With rev-vdW-DF2, we obtain for monoclinic MnPTe₃ (C2/m) (biaxial ε∥ = -1%, (001) plane) a longest P–neighbour distance in the first coordination sphere of 2.195 Å and an ε⊥ (normal to the (001) plane) of 0.874 %.

With PBEsol, we obtain for monoclinic ordered Ga₀.₅Al₀.₅P₀.₃₇₅As₀.₆₂₅ (Pm) (uniaxial strain ε = -1.6% along [010]) a longest P–neighbour distance in the first coordination sphere of 2.387 Å and a strain averaged over the two transverse directions of 0.374 %.

With PBEsol, we obtain for orthorhombic ZrMoP₂ (Imm2) (uniaxial strain ε = +0.5% along [001]) a longest P–neighbour distance in the first coordination sphere of 2.620 Å and a strain averaged over the two transverse directions of -0.149 %.

With PBEsol, we obtain for orthorhombic ZrP₂ (Pnma) (uniaxial strain ε = -1.5% along [010]) a longest P–neighbour distance in the first coordination sphere of 2.793 Å and a strain averaged over the two transverse directions of 0.354 %.

Calculations on orthorhombic MnCoP (Pnma) (biaxial ε∥ = -0.5%, (100) plane) with PBEsol yield a longest P–neighbour distance in the first coordination sphere of 2.480 Å and an ε⊥ (normal to the (100) plane) of 0.490 %.

Calculations on In2AlPSb2 (Cm) (+0.8% biaxial strain in the (001) plane) with PBE yield a longest P–neighbour distance in the first coordination sphere of 2.668 Å and an ε⊥ (normal to the (001) plane) of -0.710 %.

Calculations on orthorhombic Zn₃PBi (Pmm2) (biaxial ε∥ = +0.8%, (001) plane) with PBEsol yield a longest P–neighbour distance in the first coordination sphere of 2.496 Å and an ε⊥ (normal to the (001) plane) of -1.050 %.

Calculations on orthorhombic In₅N₂P₃ (Imm2) (uniaxial strain ε = -1.5% along [100]) with PBEsol yield a longest P–neighbour distance in the first coordination sphere of 2.552 Å and a strain averaged over the two transverse directions of 0.425 %.

With PBEsol, we obtain for monoclinic MnNiB₂P₂ (Pm) (biaxial ε∥ = +1.2%, (010) plane) a longest P–neighbour distance in the first coordination sphere of 2.426 Å and an ε⊥ (normal to the (010) plane) of -1.130 %.

With PBEsol, we obtain for orthorhombic In₃P₂Sb (Imm2) a longest P–neighbour distance in the first coordination sphere of 2.578 Å.

Calculations on monoclinic ordered Ga₀.₆Al₀.₄P (Cm) (uniaxial strain ε = -1% along [100]) with LDA yield a longest P–neighbour distance in the first coordination sphere of 2.350 Å and a strain averaged over the two transverse directions of 0.218 %.

Calculations on InGa5P6 (Cm) (-1.5% biaxial strain in the (001) plane) with PBE yield a longest P–neighbour distance in the first coordination sphere of 2.522 Å and an ε⊥ (normal to the (001) plane) of 1.213 %.

Calculations on monoclinic TaPO₅ (C2/c) (biaxial ε∥ = -2.4%, (100) plane) with r2SCAN yield a longest P–neighbour distance in the first coordination sphere of 1.534 Å and an ε⊥ (normal to the (100) plane) of 0.420 %.

Calculations on orthorhombic TaNb₂P₃ (Fdd2) with r2SCAN yield a longest P–neighbour distance in the first coordination sphere of 2.543 Å.

With rev-vdW-DF2, we obtain for MnPS3 (C2/m) (+1.6% biaxial strain in the (001) plane) a longest P–neighbour distance in the first coordination sphere of 2.202 Å and an ε⊥ (normal to the (001) plane) of -0.598 %.

With PBE, we obtain for monoclinic Ta₂N₂PCl (Pc) (biaxial ε∥ = +1%, (010) plane) a longest P–neighbour distance in the first coordination sphere of 2.543 Å and an ε⊥ (normal to the (010) plane) of -0.533 %.

With PBE, we obtain for orthorhombic LiMnPO₄ (Pnma) (biaxial ε∥ = +2.4%, (001) plane) a longest P–neighbour distance in the first coordination sphere of 1.576 Å and an ε⊥ (normal to the (001) plane) of -1.300 %.

Calculations on Nb3AsP2 (C2) (-0.8% biaxial strain in the (001) plane) with r2SCAN yield a longest P–neighbour distance in the first coordination sphere of 2.587 Å and an ε⊥ (normal to the (001) plane) of 0.336 %.

Calculations on orthorhombic Ga₂AlPAs₂ (Imm2) with PBE yield a longest P–neighbour distance in the first coordination sphere of 2.404 Å.

With PBEsol, we obtain for thortveitite-type Mg₂P₂O₇ (biaxial ε∥ = +0.8%, (001) plane) a longest P–neighbour distance in the first coordination sphere of 1.582 Å and an ε⊥ (normal to the (001) plane) of -0.685 %.

With LDA, we obtain for Nb2AsP (Imm2) (-0.75% biaxial strain in the (001) plane) a longest P–neighbour distance in the first coordination sphere of 2.520 Å and an ε⊥ (normal to the (001) plane) of 0.754 %.

Calculations on orthorhombic MoFeP (Pnma) (uniaxial strain ε = +1% along [001]) with PBEsol yield a longest P–neighbour distance in the first coordination sphere of 2.572 Å and a strain averaged over the two transverse directions of -0.276 %.

Calculations on monoclinic WP₂ (uniaxial strain ε = -0.75% along [100]) with PBEsol yield a longest P–neighbour distance in the first coordination sphere of 2.761 Å and a strain averaged over the two transverse directions of 0.175 %.

Calculations on monoclinic Ga₂NP (Cm) (uniaxial strain ε = +1% along [001]) with PBEsol yield a longest P–neighbour distance in the first coordination sphere of 2.363 Å and a strain averaged over the two transverse directions of -0.236 %.

Calculations on monoclinic ordered InP₀.₅Sb₀.₅ (Cm) (biaxial ε∥ = -0.5%, (001) plane) with LDA yield a longest P–neighbour distance in the first coordination sphere of 2.785 Å and an ε⊥ (normal to the (001) plane) of 0.481 %.

Calculations on monoclinic ordered Ta₀.₅Nb₀.₅As₀.₂₅P₀.₇₅ (C2) (uniaxial strain ε = -1% along [100]) with r2SCAN yield a longest P–neighbour distance in the first coordination sphere of 2.571 Å and a strain averaged over the two transverse directions of 0.237 %.

Calculations on orthorhombic ordered Ga₀.₇₅Al₀.₂₅P (Amm2) (at a pressure of 1.5 GPa) with PBEsol yield a longest P–neighbour distance in the first coordination sphere of 2.348 Å and a volume strain εV of -1.675 %.

Calculations on o-ZrRuP (uniaxial strain ε = -1% along [001]) with r2SCAN yield a longest P–neighbour distance in the first coordination sphere of 2.767 Å and a strain averaged over the two transverse directions of 0.316 %.

Calculations on monoclinic Al₂B₄N₃P₃ (Cm) (biaxial ε∥ = -2%, (001) plane) with PBE+D3(BJ) yield a longest P–neighbour distance in the first coordination sphere of 1.875 Å and an ε⊥ (normal to the (001) plane) of 0.628 %.

Calculations on monoclinic Al₃NPSb (Cm) (uniaxial strain ε = +1.5% along [100]) with r2SCAN yield a longest P–neighbour distance in the first coordination sphere of 2.427 Å and a strain averaged over the two transverse directions of -0.473 %.

With PBE, we obtain for orthorhombic ordered GaP₀.₅As₀.₂₅Sb₀.₂₅ (Pmm2) a longest P–neighbour distance in the first coordination sphere of 2.433 Å.

Calculations on monoclinic ordered Ga₀.₅Al₁.₅BP₃ (Cm) (biaxial ε∥ = -4.5%, (100) plane) with PBE yield a longest P–neighbour distance in the first coordination sphere of 2.380 Å and an ε⊥ (normal to the (100) plane) of 2.916 %.